Computed values

Q: What does r²SCAN give for interstitially incorporated Pd in amorphous Si$_3$N$_4$ (charge 0, mean over cells' lowest sites) (remark: this method missed its lab check; a learned potential made the glass; the guest binds to a flaw of the glass in some cells)?
A: The nearest-neighbour distance from Pd is 2.12 Å.